Calculated properties

Calculations on Sb on Ge's site next to a vacancy of Ge in diamond-cubic Ge in Fd-3m (at the measured lattice, charge 0, spin 1/2, about Cs symmetry, nucleus: Ge with 4 Ge at 2.45 to 2.46 Å, 4.09 Å from the atom with the most spin, mean of 2 alike) with r2SCAN on HSE06 geometries (remark: the isotropic part lacks core polarization) yield an isotropic ⁷³Ge hyperfine coupling a of -15.3 MHz and an axial ⁷³Ge hyperfine coupling b (A∥ = a + 2b) of -2.13 MHz.

Calculations on a Zn atom (bonded to 4 O; 3.45 Å from the defect) at interstitial H (charge -1; as a hydroxyl; nearest metals Zn at 2.2 Å, Zn at 2.4 Å, Zn at 2.4 Å, Zn at 2.5 Å and Zn at 2.6 Å) in amorphous Ga-Zn oxide (Ga:Zn = 1:2) with HSE06 on r2SCAN geometries (remark: such values missed their lab check; a learned potential made the glass; metals trap two of the electrons, and in HSE06 such forms are almost never as stable as charge +1; includes a lasting rearrangement of the glass) yield a quadrupole coupling C_Q of ⁶⁷Zn of 24.2 MHz.

With ωB97X-D3(BJ), we obtain for the gas-phase oxidative-addition reaction [Ir(acac)(CO)2] + HBr → [IrH(acac)Br(CO)2] (acac: acetylacetonate) (remark: the path may end in a higher isomer of the product) a Br-H distance (broken bond, in the product) of 4.14 Å, a Br-H Mayer bond order (broken bond, in the product) of 0.12, a Ir-Br distance (new bond in the product) of 2.56 Å, a Ir-Br Mayer bond order (new bond in the product) of 0.59, a Ir-H distance (new bond in the product) of 1.59 Å and a Ir-H Mayer bond order (new bond in the product) of 0.81.

With rev-vdW-DF2, we obtain for (CH3)3CNH2* on dmbd-precovered Ru(0001) (1.3 dmbd/nm²) (1.59 nm² cell, dmbd: 2,3-dimethylbutadiene) a net Bader charge on the adsorbate of 0.07 e, a work function change on adsorption of -0.46 eV and a highest harmonic wavenumber of the adsorbate of 3322 cm-1.

Calculations on an ordered monolayer of the sulfonic acid C4H10O3S (R-SO3H → RSO3* + ½ H2, R = butyl) on bare Al(111) (4.84 molecules per nm², 1 per cell) with rev-vdW-DF2 (remark: not checked against measurements; a thicker slab binds a little more weakly) yield a reaction energy per molecule (from the uncoated surface and the gas, negative if favourable) of -2.26 eV and a reaction energy per area (from the uncoated surface and the gas, negative if favourable) of -10.9 eV/nm².

Calculations on the gas-phase dissociation WCl5(NHtBu) → WCl4(NHtBu) + Cl with PBE0-D3(BJ)//ωB97X-D3(BJ) (remark: not checked against measurements) yield a bond dissociation energy at 0 K of 2.01 eV.

With r2SCAN+rVV10, we obtain for a bilayer of WSiGeN4 (N-Ge-N-W-N-Si-N from the bottom) on MoSi2N4 in AbBcBbA CaAbAaC stacking (bottom-up stacking notation, uppercase anions, strained into a commensurate 1×1 cell) (remark: not checked against measurements) an energy relative to AbBcBbA BcCaCcB stacking of 4.06 meV per unit cell, an interlayer spacing between the facing atomic planes of 2.937 Å, an electrostatic potential step (vacuum above minus below) of 462.7 mV, an interlayer shear mode of rigid layers of 16.6 cm-1, an interlayer breathing mode of rigid layers of 30.9 cm-1 and an electron transfer from the lower layer to the upper of 1.79 ×10¹² cm⁻².

Calculations on interstitial H in amorphous In-Ga-Zn oxide (In:Ga:Zn = 1:4:1) (mean over 4 sites with 2 Ga around the site) with hybrid DFT (HSE06) (remark: a learned potential made the glass; not checked against measurements; in r2SCAN it would probably ionise first at some sites; a larger cell would probably lower r2SCAN's barrier at some sites) yield a lowest single-hop barrier (charge -1, from H on metal to a hydroxyl) of 1.25 eV.

Calculations on the band of the O-H stretch of hydrogen-bonded OH bonded to Si (the lower in wavenumber of 2 such; 2 modes per cell) at the reacting site before the step O-H* + SiMe3(NMe2) → O-SiMe3* + HNMe2 on α-quartz SiO2(0001) surface with 9.7 geminal silanols/nm² (lateral cell size 1.4 nm²) with DFT-PBEsol (remark: such values missed their lab check in r2SCAN+rVV10) yield a harmonic wavenumber (intensity-weighted mean) of 3159 cm-1.

Calculations on an O atom (neighbours Ga at 1.91 Å (which has 4 O), Ga at 1.97 Å (5 O), In at 2.11 Å (5 O)) in non-crystalline In-Ga oxide of metal composition In:Ga = 1:1 (pristine, quenched model 7, 1 eV broadening, energies calibrated against the measured ZnO peak) with LAK with a full core hole on r2SCAN geometries (remark: not checked against measurements; a learned potential made the glass) yield a peak cross-section of the O K-edge absorption (1st of 4 peaks) of 1.21 Mb, a peak cross-section of the O K-edge absorption (2nd of 4 peaks) of 0.70 Mb, a peak cross-section of the O K-edge absorption (3rd of 4 peaks) of 0.74 Mb and a peak cross-section of the O K-edge absorption (4th of 4 peaks) of 0.42 Mb.

Calculations on HCOO adsorbed on Mo(321) precovered with 2.4 (Cp) per nm² (1.67 nm² cell) with rev-vdW-DF2 (remark: this method missed its lab check on clean surfaces; the layer has a lower arrangement that the search missed) yield a formation energy (against H2O(g), CH4(g) and H2(g)) of -0.28 eV.

With r2SCAN+rVV10, we obtain for the band of the bend of IrH bonded to 9 Ir (the higher in wavenumber of 2 such; one mode per cell) at the reacting site before the step Br* + H* → HBr (earlier: HBr dissociates at a bond to H) on bare Ir(111) surface (lateral cell size 1.0 nm²) (remark: such values missed their lab check in r2SCAN+rVV10) a harmonic wavenumber of 463 cm-1 and a harmonic wavenumber with D in place of H of 328 cm-1.

Calculations on a surface O atom (bonded to H and Al, and to Hf of the adsorbate; accepting an H bond from N, donating an H bond to O; level with the adsorbate-free surface's top heavy atom) beside reacted Hf(NMe2)4 (split into C6H18HfN3 (on O) and C2H7N (with H from the slab, with no bond to the surface)) on (10-10) surface of AlN with one OH group bound to each outermost aluminum atom and one hydrogen atom to each outermost nitrogen atom (adsorbate coverage of 1.08 per nm²) with HSE06 ΔSCF on r2SCAN+rVV10 geometries (remark: its lab check passed, but had no case like this; the surface is metastable, as it has a lower form; other products may be lower) yield a core-level O 1s binding energy (from the vacuum level of the adsorbate-free surface, calibrated to one measured line) of 536.56 eV.

With r2SCAN+rVV10, we obtain for an orthorhombic (Pca2_1) HfO2(111) ferroelectric capacitor with Ru(0001) electrodes at zero bias (6 cation planes thick, hcp Ru strained to fit the film, abrupt single-domain model, polarization counted from cubic fluorite, with 1/2 F added for each outermost cation at its top interface, polarized toward the top interface, at the interface that the polarization points toward) (remark: not checked against measurements) an areal density of contacts from the film's F to the electrode's Ru of 4.5 per nm², a shortest length of contacts from the film's F to the electrode's Ru of 2.06 Å, a mean length of contacts from the film's F to the electrode's Ru of 2.09 Å, an areal density of contacts from the film's O to the electrode's Ru of 6.7 per nm², a shortest length of contacts from the film's O to the electrode's Ru of 2.19 Å and a mean length of contacts from the film's O to the electrode's Ru of 2.30 Å.

Calculations on gaseous Co(NH2)(iPr-amd)⁺ (quintet, cation of: amido(N,N'-diisopropylacetamidinato)cobalt) with B2GP-PLYP-D3(BJ)//ωB97X-D3(BJ) (remark: the triplet is spin-contaminated, so the true gap may differ much; a ground state's spin is unsure) yield an electronic energy of the triplet relative to the quintet of 0.05 eV.

With LAK on r2SCAN geometries, we obtain for an O atom (bonded to 1 In, 1 Ga and 1 Zn; 3.06 Å from the defect) at an O vacancy (charge 0; the missing O was bonded to 2 In and 1 Ga; nearest metals Ga at 1.4 Å, In at 2.0 Å, In at 2.0 Å, Ga at 3.1 Å and Zn at 3.1 Å) in amorphous InGaZnO4 of low density (4.75 g/cm³) (remark: such values missed their lab check; a learned potential made the glass) a quadrupole coupling C_Q of ¹⁷O of 5.04 MHz.

With LAK on r2SCAN geometries, we obtain for an O atom (bonded to 4 In; 2.64 Å from the defect) at an O vacancy with one H 3.3 Å away (charge -1; as H on metal; the missing O was bonded to 3 In and 1 Zn; the metals nearest to the vacant site are In at 1.8 Å, In at 1.9 Å, In at 2.0 Å, In at 3.4 Å and In at 3.5 Å) in non-crystalline In-Zn oxide of metal composition In:Zn = 2:1 (remark: such values missed their lab check; a learned potential made the glass; metals trap two of the electrons, and in HSE06 such forms are almost never as stable as charge +1) a quadrupole coupling C_Q of ¹⁷O of -0.97 MHz.

Calculations on a Zn atom (bonded to 4 O; 3.86 Å from the defect) at an O vacancy holding one H (charge -1; as H on metal; the missing O was bonded to 2 Ga and 2 Zn; nearest metals Zn at 1.8 Å, Zn at 2.2 Å, Ga at 2.7 Å, Ga at 3.1 Å and Ga at 3.4 Å) in amorphous In-Ga-Zn oxide (In:Ga:Zn = 1:3:6) with DFT (r2SCAN) (remark: such values missed their lab check; a learned potential made the glass; it may ionize in a larger cell; metals trap two of the electrons, and in HSE06 such forms are almost never as stable as charge +1) yield a quadrupole coupling C_Q of ⁶⁷Zn of -27.1 MHz and a field-gradient asymmetry η of 0.82.

With CCSD(T) with measured sublimation enthalpies and rev-vdW-DF2's formation energy of the solid, we obtain for the reaction 5 MoO2Br2(g) + 18 SiH3N(CH3)2(g) → Mo5Si3(s) + 18 CH3NCH2(g) + 5 SiBr2(g) + 10 SiO(g) + 36 H2(g) a reaction enthalpy at 298 K of 30.69 eV.

With hybrid DFT (HSE06), we obtain for N_O + H near the interface of amorphous HfO2 on amorphous In3GaZn2O8 (in the amorphous In3GaZn2O8, 0.5 Å away from interface 1) (remark: one site in one model; includes a wider rearrangement of the stack; not checked against measurements) a binding energy (positive if bound) relative to interstitial H 6.3 Å into the amorphous In3GaZn2O8 (Fermi level at the CBM of amorphous In3GaZn2O8) of 1.37 eV.

Calculations on the Ga_In-Ga_In associate in bixbyite In2O3 in Ia-3 (charge +1, spin 1/2, on the In site with 6 O at a mean 2.18 Å and the In site with 6 O at a mean 2.19 Å, about C1 symmetry, nucleus: O with 1 Ga at 2.08 Å and 2 In at 2.19 to 2.31 Å, with the most spin) with r2SCAN on HSE06 geometries (remark: in a test radical the isotropic part was over 25% off the all-electron value) yield an isotropic ¹⁷O hyperfine coupling a of -91.3 MHz and an axial ¹⁷O hyperfine coupling b (A∥ = a + 2b) of -111 MHz.

Calculations on the Zr_Hf-V_O associate in baddeleyite-type HfO2 (charge -1, spin 1/2, on the O site with 4 Hf at a mean 2.20 Å, about C1 symmetry, nucleus: Zr with 6 O at 2.12 to 2.28 Å, part of the defect and with the most spin) with PBEsol on HSE06 geometries yield a net spin on the atom (in its Voronoi cell) of 0.337 electrons.

Calculations on gaseous W(CO)4(py)⁻ (doublet, anion of: tetracarbonyl(pyridine)tungsten) with ωB97X-D3(BJ) yield a Hirshfeld spin population on the pyridine ligand of 0.88.

With PBEsol ΔSCF on r2SCAN geometries, we obtain for the La_Hf-Ti_Hf associate in hafnon (HfSiO4) (charge -1, atom: O with 1 Si at 1.58 Å, 1 Hf at 1.98 Å and 1 Ti at 2.69 Å, 2.7 Å from the defect) (remark: such values missed their lab check) a core-level O 1s binding-energy shift (relative to the perfect crystal) of -0.91 eV.

With ωB97X-D3(BJ), we obtain for Pt(CH3)F5 + Al(CH3)3 → Pt(CH3)2F4 + Al(CH3)2F (gas-phase ligand exchange) a Al-C distance (reacting bond in the second reactant) of 1.96 Å, a Al-C Mayer bond order (reacting bond in the second reactant) of 1.05 and a Hirshfeld charge on the Al in the second reactant of 0.59 e.

Calculations on the reaction AlH2(Me-amd)* → AlH(Me-amd)* + H* on Al/Ru-terminated RuAl(110) (Me-amd: N,N'-dimethylacetamidinate) with r2SCAN+rVV10//rev-vdW-DF2 (remark: the same calculation in rev-vdW-DF2 missed its lab check; the slab's lower magnetic state isn't used) yield an activation barrier from the adsorbed reactant of 0.06 eV and an energy of the transition state relative to the gas-phase reactant of -4.36 eV.

Calculations on a parallel bilayer of Bi2Se3 in AbCaB AbCaB stacking (bottom-up stacking notation, uppercase anions) with HSE06-D3(BJ) on r2SCAN+rVV10 geometries (remark: not checked against measurements; sensitive to the layer spacing, which this method didn't relax) yield an energy relative to AbCaB CaBcA stacking of 50.22 meV per unit cell.

Calculations on a wurtzite AlN(0001) thin-film capacitor with its top and bottom Ni(001) electrodes shorted together (8 cation monolayers numbered in the direction of the polarization, single-domain state, abrupt contacts to face-centred cubic Ni strained onto the film) with r2SCAN+rVV10 (remark: not checked against measurements; the electrode is strained by up to 5.8%) yield a mean cation Bader charge in cation plane 7 of 2.40 e and a mean cation Bader charge in cation plane 8 of 2.28 e.

Calculations on the aqueous cleavage of the Ta-O bond of TaO(OH)2-OTaO(OH)2 (a cluster model of Ta2O5) by HF2⁻ (no further explicit waters, etchant at 1 mol/L, a path on which the metal first binds the new group) with ωB97M-V/SMD//B3LYP-D4 (remark: this method missed its lab check; no saddle was found, so a constrained structure stands in for it; includes the metal's uptake of water; the metal may hold too few waters; with so few waters the separated reactants lie too high, so the etchant seems too reactive; forms with a further bridge, which can be much lower, were left out) yield a Gibbs energy of the third transition state relative to the separated reactants (Ta-O breaks, 25 °C) of -63.5 kJ/mol.

With r2SCAN+rVV10//rev-vdW-DF2, we obtain for the reaction Al(CH3)2Cl* → Al(CH3)2* + Cl* on Al-terminated γ-TiAl(110) precovered with 8.8 CH3 per nm² (simulation cell of 1.37 nm² in the surface plane) (remark: the same calculation in rev-vdW-DF2 missed its lab check on clean surfaces' barriers; the surface itself rearranges; the layer rearranges into a lower form than its reference; an adsorbed state may be short-lived; the layer has a lower arrangement that the search missed; the barrier may be too high, as the path starts above the reactants' lowest state; the saddle has no imaginary mode on a rigid slab; counts from the reactant's rearranged layer; the top may be too high, as its layer is in a higher form than the reactant's; the search may have missed a lower arrangement of the layer; may include a further rebuilding of the surface; the layer is metastable; the slab's lower magnetic state isn't used) an activation barrier from the adsorbed reactant of 1.25 eV.

Calculations on Co(acac)2 adsorbed on Si-terminated CoSi2(111) precovered with 2.7 acac per nm² (1.49 nm² cell, acac: acetylacetonate) with rev-vdW-DF2 (remark: an adsorbed state may be short-lived; the search may have missed a lower arrangement of the layer) yield a longest C-C bond length within the adsorbate of 1.51 Å, a longest Co-O bond length within the adsorbate of 1.85 Å and a C-O bond length within the adsorbate of 1.29 Å.

With HSE06-D3(BJ)//r2SCAN+rVV10, we obtain for the etch step (*C)3SiF + F(g) → (*C)2SiF2 + *C• (F• breaking the Si-C back bond, from the Si side) on fully F-passivated 4H-SiC(0001) surface, with one F bonded to every outermost Si atom (lateral cell area of 0.98 nm²) (remark: this method missed its lab check on barriers; on the hexagonally stacked one of this polytype's two terraces; semilocal DFT tends to lower or remove radicals' barriers) an activation barrier (from the adsorbed state) of 0.79 eV, a transition-state energy (relative to the separated reactants) of 0.75 eV and a reverse barrier of 1.86 eV.